DFT results

## ZnNiMnO<sub>9</sub>P<sub>2</sub> (space group Pnma, No. 62)
r²SCAN+U results
magnetic moment per atom: 0.1 μ_B/atom

## CeTl<sub>2</sub>RbCl<sub>6</sub> (space group P2<sub>1</sub>/c, No. 14)
r²SCAN+U results
magnetic moment per atom: 0.1 μ_B/atom

## Au<sub>2</sub>V<sub>4</sub>CN (space group P-3m1, No. 164)
r2SCAN results
magnetic moment per atom: 0.0 μ_B/atom

## Sn<sub>3</sub>Eu (space group Pm-3m, No. 221)
r2SCAN results
magnetic moment per atom: 0.0 μ_B/atom

## LaNi3Pt2 (space group P6/mmm)
r2SCAN results
magnetic moment per atom: 0.3 μ_B/atom

## Au<sub>2</sub>Pd<sub>6</sub>Mn (space group C2/m, No. 12)
r2SCAN results
magnetic moment per atom: 0.6 μ_B/atom

## CuCrO<sub>2</sub> (copper(I) chromite) (space group P6<sub>3</sub>/mmc, No. 194)
r²SCAN+U results
magnetic moment per atom: 0.0 μ_B/atom

## CoYF<sub>5</sub> (space group C2/c, No. 15)
r²SCAN+U results
magnetic moment per atom: 0.0 μ_B/atom